First-principles data

| Compound | Space group | System | Method | Remark | Result |
|---|---|---|---|---|---|
| Zn₂SnGeO₆ | R3, No. 146 | - | SevenNet-l3i5+D3(BJ) (machine-learned potential) | - | elastic constant C44 77.11 GPa |
| TiPtSSe3 | P3m1 | - | PBE+D3(BJ) | - | elastic constant C44 23.73 GPa; Drude plasma energy (mean over directions) 1.775 eV; Drude plasma energy (in the basal plane) 1.996 eV; Drude plasma energy (along c) 1.218 eV; resistivity times mean free path, ρλ (mean over directions) 41.99 10⁻¹⁶ Ω m²; resistivity times mean free path, ρλ (in the basal plane) 32.38 10⁻¹⁶ Ω m² |
| Co₂PtNi₅ | P4/mmm, No. 123 | - | PET-OMat-S (machine-learned potential) | - | elastic constant C44 131.3 GPa |
| TiCr₄C₅ | R3̄m, No. 166 | - | PET-OMat-S (machine-learned potential) | - | elastic constant C44 186.4 GPa; Poisson's ratio (Hill average) 0.242; longitudinal speed of sound in a polycrystal 9.049 km/s; transverse speed of sound in a polycrystal 5.282 km/s; elastic Debye temperature 845.9 K |
| ZnCdHgSe₃ | P3m1, No. 156 | - | PET-OMat-S (machine-learned potential) | - | elastic constant C44 15.92 GPa; Poisson's ratio (Hill average) 0.331; longitudinal speed of sound in a polycrystal 3.378 km/s; transverse speed of sound in a polycrystal 1.699 km/s; elastic Debye temperature 186.8 K |
| KSn₂AsBr₂ | P6̄m2, No. 187 | - | DFT (PBE) | doubtful | elastic constant C44 16.22 GPa; Poisson's ratio (Hill average) 0.311; longitudinal speed of sound in a polycrystal 3.174 km/s; transverse speed of sound in a polycrystal 1.661 km/s; elastic Debye temperature 173.7 K |
| nevskite (BiSe) | - | - | DFT-LDA | - | elastic constant C44 35.26 GPa; Poisson's ratio (Hill average) 0.270 |
| GaSc2N3 | I4/mmm | - | PET-MAD-S 1.6 (machine-learned potential) | - | elastic constant C44 162.1 GPa; Poisson's ratio (Hill average) 0.206; longitudinal speed of sound in a polycrystal 8.725 km/s; transverse speed of sound in a polycrystal 5.311 km/s; elastic Debye temperature 790.8 K |
| Rh2Sb | Fm-3m | - | DFT (PBEsol) | - | elastic constant C44 50.75 GPa; Poisson's ratio (Hill average) 0.360; longitudinal speed of sound in a polycrystal 4.982 km/s; transverse speed of sound in a polycrystal 2.332 km/s; elastic Debye temperature 299.5 K |
| Sn₂GeSeTe₂ | P3̄m1, No. 164 | - | PET-OMat-S (machine-learned potential) | - | elastic constant C44 40.85 GPa; Poisson's ratio (Hill average) 0.266; longitudinal speed of sound in a polycrystal 3.479 km/s; transverse speed of sound in a polycrystal 1.964 km/s; elastic Debye temperature 211.3 K |
| Al₈N₅P₃ | P3m1, No. 156 | - | PET-OMat-S (machine-learned potential) | - | elastic constant C44 37.82 GPa; Poisson's ratio (Hill average) 0.313; Vickers hardness (empirical estimate) 7.942 GPa; longitudinal speed of sound in a polycrystal 8.235 km/s; transverse speed of sound in a polycrystal 4.299 km/s; elastic Debye temperature 596.8 K |
| Cs2LiFeF6 | P-3m1 | - | PBE+U | - | elastic constant C44 4.47 GPa; largest spin moment on one atom 4.268 μB |
| Ba₃RhSbO₇ | I4mm, No. 107 | - | MACE-MPA-0 (machine-learned potential) | - | elastic constant C44 41.87 GPa |
| Mn₆AlGaC₂ | P4/mmm, No. 123 | - | SevenNet-0 (machine-learned potential) | - | elastic constant C44 21.00 GPa |
| Mg₂Cd₂Zn₃O₇ | R3m, No. 160 | - | SevenNet-0 (machine-learned potential) | - | elastic constant C44 23.80 GPa; Poisson's ratio (Hill average) 0.372; longitudinal speed of sound in a polycrystal 5.468 km/s; transverse speed of sound in a polycrystal 2.472 km/s; elastic Debye temperature 347.6 K |
| Ti₂W₂CoCu₃ | I4mm, No. 107 | - | EAM (force field) | doubtful: it relaxed to a cell whose proportions differ from the given one's by over 8% | elastic constant C44 93.63 GPa |
| SiSSe | P3m1, No. 156 | - | PBE+D3(BJ) | - | elastic constant C44 12.26 GPa |
| Li₂AgP | P6₃/mmc, No. 194 | - | MACE-MPA-0 (machine-learned potential) | - | elastic constant C44 19.65 GPa; Poisson's ratio (Hill average) 0.301; longitudinal speed of sound in a polycrystal 4.619 km/s; transverse speed of sound in a polycrystal 2.463 km/s; elastic Debye temperature 326.3 K |
| CdZnS2 | P-4m2 | on the lattice of CdZnSe2 | PET-MAD-S 1.6 (machine-learned potential) | - | elastic constant C44 30.88 GPa; Poisson's ratio (Hill average) 0.212; longitudinal speed of sound in a polycrystal 4.080 km/s; transverse speed of sound in a polycrystal 2.466 km/s; elastic Debye temperature 275.2 K |
| MgB₂ZrO₆ | R3̄, No. 148 | - | MACE-MPA-0 (machine-learned potential) | - | elastic constant C44 59.66 GPa |
| TiV₃O₆ | R3, No. 146 | - | PET-OMat-S (machine-learned potential) | - | elastic constant C44 69.81 GPa; Poisson's ratio (Hill average) 0.340; longitudinal speed of sound in a polycrystal 7.808 km/s; transverse speed of sound in a polycrystal 3.842 km/s; elastic Debye temperature 580.9 K |
| Pb2HfNbO6 | P4mm | - | MACE-MPA-0 (machine-learned potential) | - | elastic constant C44 27.49 GPa |
| Be₅Hf | P6/mmm, No. 191 | - | vdW-DF-cx | doubtful: the result may have an error that comes from the set-up or the analysis | elastic constant C44 210.7 GPa; Poisson's ratio (Hill average) 0.236; longitudinal speed of sound in a polycrystal 7.464 km/s; transverse speed of sound in a polycrystal 4.386 km/s; elastic Debye temperature 667.5 K |
| Cd₆S₃Se₂Te | P4/mmm, No. 123 | - | PET-MAD-S 1.6 (machine-learned potential) | - | elastic constant C44 28.50 GPa |